Computed values

Q: What does rVV10 give for C5H4F2OS2 [C2/c] (+1% biaxial strain in the (100) plane)?
A: The strain energy per atom is 0.246 meV/atom and the mean in-plane stress (negative in compression) is 0.300 GPa.

Task: estimate the GGA-PBEsol result for Ag4SnSiS2Te4 [Cm] (+2.4% uniaxial strain along [010]).
Answer: strain energy per atom 1.629 meV/atom and σ (uniaxial, tension positive) 0.814 GPa

Q: What does SevenNet-l3i5 (machine-learned potential) give for potassium tetratitanate [C2/m] (under uniaxial strain of -2.4% in the [010] direction)?
A: The strain energy per atom is 3.899 meV/atom and the σ (uniaxial, tension positive) is -3.740 GPa.

Q: What does BEEF-vdW give for LiNbO3-type ZnSnO3 [R3c] (-0.75% biaxial strain in the (11-20) plane)?
A: The strain energy per atom is 1.240 meV/atom and the mean in-plane stress (negative in compression) is -2.019 GPa.

Task: estimate the SevenNet-0 (machine-learned potential) result for Mg3 O8 Si2 Sn1 [C2/m] (+2% (100) biaxial strain).
Answer: strain energy per atom 5.226 meV/atom and mean in-plane stress (negative in compression) 3.330 GPa

Q: What does MACE-MPA-0 (machine-learned potential) give for V5Ru2Fe [I4/mmm] (+2% uniaxial strain along [001])?
A: The strain energy per atom is 4.013 meV/atom and the σ (uniaxial, tension positive) is 4.889 GPa.

Task: estimate the GGA-PBEsol result for Ga1 O4 Sc1 Zn1 [R3m] (+1.2% (0001) biaxial strain).
Answer: strain energy per atom 2.649 meV/atom and mean in-plane stress (negative in compression) 3.297 GPa

Q: What does SOGGA give for wurtzite-stannite Ag2HgSnSe4 (under uniaxial strain of +1% in the [001] direction)?
A: The strain energy per atom is 0.479 meV/atom and the σ (uniaxial, tension positive) is 0.580 GPa.

Q: What does GGA-PBEsol give for A15 V3Sn [Pm-3n] (-1.5% biaxial strain in the (111) plane)?
A: The strain energy per atom is 0.796 meV/atom and the mean in-plane stress (negative in compression) is -1.252 GPa.

Q: What does PET-OMAD-S (machine-learned potential) give for Ag1 Al3 Ga3 Sr1 [P4mm] (-1.5% (100) biaxial strain)?
A: The strain energy per atom is 3.207 meV/atom and the mean in-plane stress (negative in compression) is -1.756 GPa.

Q: What does MACE-MPA-0 (machine-learned potential) give for Ag2 Cu3 Ru1 [P3m1] (+2.4% (0001) biaxial strain)?
A: The strain energy per atom is 12.41 meV/atom and the mean in-plane stress (negative in compression) is 5.349 GPa.

Task: estimate the LDA result for hexagonal lanthanum oxysulfide [P-3m1] (+3% (0001) biaxial strain).
Answer: strain energy per atom 20.21 meV/atom and mean in-plane stress (negative in compression) 5.385 GPa

Q: What does r²SCAN give for C2 Hf1 Ta1 [R-3m] (-2% (10-10) biaxial strain) (remark: doubtful)?
A: The strain energy per atom is 20.09 meV/atom.

Q: What does SevenNet-l3i5 (machine-learned potential) give for Cu2HgTiS4 [I-42m] (+2.25% uniaxial strain along [100], other dimensions held)?
A: The strain energy per atom is 2.291 meV/atom and the σ (uniaxial, tension positive) is 1.575 GPa.

Task: estimate the SevenNet-0 (machine-learned potential) result for TiMnO4 [P21/c] (-2% biaxial strain in the (001) plane).
Answer: strain energy per atom 7.307 meV/atom and mean in-plane stress (negative in compression) -5.876 GPa

Q: What does MACE-MPA-0 (machine-learned potential) give for Ge3 Se4 [C2/m] (+1.6% (010) biaxial strain)?
A: The strain energy per atom is 2.529 meV/atom and the mean in-plane stress (negative in compression) is 1.040 GPa.

Q: What does PET-MAD-S 1.6+D3(BJ) (machine-learned potential) give for paraelectric thiourea (CH4N2S) (under uniaxial strain of -1.2% in the [001] direction)?
A: The strain energy per atom is 0.077 meV/atom and the σ (uniaxial, tension positive) is -0.219 GPa.

Task: estimate the MACE-MPA-0 (machine-learned potential) result for Hf4 O4 Ti3 Zr1 [Cm] (-0.8% (010) biaxial strain).
Answer: strain energy per atom 1.773 meV/atom and mean in-plane stress (negative in compression) -2.508 GPa

Task: estimate the PET-MAD-S 1.6 (machine-learned potential) result for Cu4Zn2SiGeSe6Te2 [Pm] (+3.6% shear strain between [010] and [100]).
Answer: strain energy per atom 2.896 meV/atom and shearing stress (τ) 1.137 GPa

Q: What does r²SCAN give for Al3 As1 Ga1 Sb3 [P3m1] (-1% (10-10) biaxial strain)?
A: The strain energy per atom is 2.223 meV/atom and the mean in-plane stress (negative in compression) is -1.257 GPa.

Task: estimate the rVV10 result for C7H8O2Te [P-1] (under uniaxial strain of +1.5% in the [010] direction).
Answer: strain energy per atom 0.156 meV/atom and σ (uniaxial, tension positive) 0.298 GPa

Q: What does PET-MAD-S 1.6+D3(BJ) (machine-learned potential) give for Bi1 S2 Sb3 Se2 Te2 [Pm] (uniaxially strained by -3.6% along [100], zero transverse strain)?
A: The strain energy per atom is 8.210 meV/atom and the σ (uniaxial, tension positive) is -2.588 GPa.

Q: What does rigid-ion Morse (force field) give for Mg4 O8 Si1 Sn1 [P3m1] (uniaxially strained by +2% along [1-100], zero transverse strain)?
A: The strain energy per atom is 1.293 meV/atom and the σ (uniaxial, tension positive) is 1.666 GPa.

Task: estimate the GGA-PBEsol result for CSi4 [Imm2] (+4.5% biaxial strain in the (001) plane, other dimensions held).
Answer: strain energy per atom 49.66 meV/atom and mean in-plane stress (negative in compression) 10.55 GPa